Si(110) surface with each topmost Si atom capped by one hydrogen atom, reaction Si-H* + MoCl5 → Si-MoCl4* + HCl, 1.25 nm² periodic slab, gas held at 10 Pa by transition-state theory on r2SCAN+rVV10 (remark: this method missed its lab check on sticking probabilities; a spin crossing wasn't calculated) → Ea(from adsorbed state, 250 °C) in the Arrhenius rate law 1.05 eV, log10 of the first-order pre-exponential factor for reaction of the adsorbed species in s⁻¹ at 250 °C 15.0, log10 of the rate constant from the adsorbed state in s⁻¹ at 250 °C 4.9, log10 of the back-reaction rate constant in s⁻¹ at 250 °C 13.0, log10 of the probability of reaction per gas-surface collision at 250 °C -8.5
clean Cu(111), reaction Ru(PhEt)(Et-chd) → Ru(PhEt)* + Et-chd* (Ru(PhEt)(Et-chd) = (1-ethyl-1,4-cyclohexadiene)(ethylbenzene)ruthenium) at a full inhibitor layer of 3-hexyne (bound by hexyne → C6H9* + ½ H2; 2.7 per nm²), 1.48 nm² periodic slab, gas held at 10 Pa by transition-state theory on r2SCAN+rVV10 (remark: not checked against measurements; a surface atom is drawn up, over an unknown barrier; from a constrained structure, not a true saddle; with estimated vibrations) → Ea(from adsorbed state, 250 °C) in the Arrhenius rate law 3.96 eV, log10 of the first-order pre-exponential factor for reaction of the adsorbed species in s⁻¹ at 250 °C 15.9, log10 of the rate constant from the adsorbed state in s⁻¹ at 250 °C -22.3, log10 of the probability of reaction per gas-surface collision at 250 °C -35.5
α-cristobalite SiO2(101) with a surface NH2 density of 4.9 nm⁻², reaction N-H* + Hf(NEtMe)4 → N-Hf(NEtMe)3* + HNEtMe (Hf(NEtMe)4 = tetrakis(ethylmethylamido)hafnium), 1.63 nm² periodic slab, gas held at 10 Pa by transition-state theory on r2SCAN+rVV10 (remark: this method missed its lab check on sticking probabilities; the slab has a lower form; the surface is metastable, as it has a lower form) → Ea(from adsorbed state, 250 °C) in the Arrhenius rate law 0.32 eV, log10 of the first-order pre-exponential factor for reaction of the adsorbed species in s⁻¹ at 250 °C 12.2, log10 of the rate constant from the adsorbed state in s⁻¹ at 250 °C 9.1, log10 of the back-reaction rate constant in s⁻¹ at 250 °C 7.4, log10 of the probability of reaction per gas-surface collision at 250 °C -4.4
clean (111) face of CoSi2 exposing a Si-Co-Si triple layer, reaction [C6H6N]* + MoCl5 → Cl* + [C6H6N]MoCl4 at a full inhibitor layer of aniline (bound by aniline → C6H6N* + H*; 3.6 per nm²), less one molecule per cell,, 1.10 nm² periodic slab, gas held at 10 Pa by transition-state theory on r2SCAN+rVV10 (remark: not checked against measurements; from a constrained structure, not a true saddle; with estimated vibrations) → Ea(from adsorbed state, 400 °C) in the Arrhenius rate law 0.28 eV, log10 of the first-order pre-exponential factor for reaction of the adsorbed species in s⁻¹ at 400 °C 13.2, log10 of the rate constant from the adsorbed state in s⁻¹ at 400 °C 11.1, log10 of the probability of reaction per gas-surface collision at 400 °C 0.0
clean W(110), reaction C8H10N* + H2 → PhNMe2 + H* at a full inhibitor layer of N,N-dimethylaniline (bound by PhNMe2 → C8H10N* + ½ H2; 2.0 per nm²), 1.48 nm² periodic slab, gas held at 10 Pa by transition-state theory on optB88-vdW//r2SCAN+rVV10 (remark: r2SCAN+rVV10 missed its lab check on layers' densities and losses) → Ea(from adsorbed state, 250 °C) in the Arrhenius rate law 0.56 eV, log10 of the rate constant from the adsorbed state in s⁻¹ at 250 °C 4.5, log10 of the probability of reaction per gas-surface collision at 250 °C -11.7
pristine (100) surface of TiN, reaction Ru(tmm)(CO)3 → Ru(tmm)(CO)2* + CO* (Ru(tmm)(CO)3 = tricarbonyl(trimethylenemethane)ruthenium) at a full inhibitor layer of phenol (bound by phenol → C6H5O* + ½ H2; 5.6 per nm²), 1.78 nm² periodic slab, gas held at 10 Pa by transition-state theory on rev-vdW-DF2//r2SCAN+rVV10 (remark: not checked against measurements; a surface atom is drawn up, over an unknown barrier; from a constrained structure, not a true saddle; with estimated vibrations) → Ea(from adsorbed state, 250 °C) in the Arrhenius rate law 5.99 eV, log10 of the rate constant from the adsorbed state in s⁻¹ at 250 °C -46.4, log10 of the probability of reaction per gas-surface collision at 250 °C -61.6
amorphous HfO2 with 6.7 OH per nm², reaction HfCl4 → HfCl3* + Cl* at a full inhibitor layer of benzoic acid (bound by PhCOOH + OH* → C7H5O2* + H2O; 5.0 per nm²), 1.19 nm² cell, gas at 10 Pa by transition-state theory on r2SCAN+rVV10 (remark: not checked against measurements; a higher saddle may lie on the way; one patch of a glass that a learned potential made; with estimated vibrations) → Ea(from adsorbed state, 250 °C) in the Arrhenius rate law 2.48 eV, log10 of the first-order pre-exponential factor for reaction of the adsorbed species in s⁻¹ at 250 °C 11.0, log10 of the rate constant from the adsorbed state in s⁻¹ at 250 °C -12.9, log10 of the back-reaction rate constant in s⁻¹ at 250 °C 10.1, lg(rf / s⁻¹) per site, reverse reaction excluded, T = 250 °C -22.2
wurtzite-structure (B4) CoO(0001) with 5.7 bridging OH per nm², standing in for the native oxide of cobalt, reaction O-H* + MoO2Cl2 → O-MoO2Cl* + HCl at a full inhibitor layer of 3-hexyne (bound by hexyne + H* → C6H11*; 2.8 per nm²), 1.40 nm² periodic slab, gas held at 10 Pa by transition-state theory on optB88-vdW//r2SCAN+rVV10 (remark: not checked against measurements; a higher saddle may lie on the way; an unconfirmed saddle; this method nearly closes the oxide's gap; with estimated vibrations) → Ea(from adsorbed state, 400 °C) in the Arrhenius rate law 1.22 eV, log10 of the rate constant from the adsorbed state in s⁻¹ at 400 °C 2.8, log10 of the probability of reaction per gas-surface collision at 400 °C -9.9